First-principles data

* Si: silicon with 1 As, 2 N and 1 H added, in charge state +1, structure 305b42: our DFT code (PBEsol) energy change from the start -1.56 eV
* H3CO–Si(O)(O)–Si–F dimers: Quantum ESPRESSO (PBE, equivalent core) Si 2p core-level shift of the right atom 1.21 eV
* NV⁻ center in 3C-SiC (2.24% ¹³C, 2% ²⁹Si) with a side Ge atom under (−2, −2, 0)% strain: VASP (PBE) and PyCCE Fermi contact hyperfine coupling a of ¹³C at C1 66.1 MHz, number of nuclear quantum memories per colour centre 0.376, Ramsey dephasing time 2.24 µs, spin-echo decoherence time T2 1.47 ms
* trigonal tungsten triboride (01-11) surface (P-3m1, No. 164): r2SCAN work function 5.09 eV
* spinel ZnSc₂O₄: r2SCAN density ρ 4.38 g/cc, energy above the convex hull of competing phases 41 meV/atom, cohesive energy (E_coh) 6.17 eV atom⁻¹
* geikielite (magnesium titanate) (R-3, No. 148): r2SCAN Wulff-averaged surface energy 1.28 J m-2, area fraction of the dominant facet family in the Wulff shape 40 %, particle flatness (Wulff model) 1.28, elongation ratio of the Wulff shape 1, sphericity of the Wulff shape 0.94, formation energy of a 5-nanometer particle -3.136 eV atom⁻¹
* MgNbF6 (R-3): r2SCAN calculated band gap 0.75 eV
* PrMg12 (I4/mmm), interstitial H: r2SCAN (remark: 4f moments left out) binding energy of an extra hydrogen atom to the host lattice 0.09 eV, volume occupied by a single inserted H atom 1.5 Å³, net cell magnetic moment change ΔM for one added H atom 0.00 μB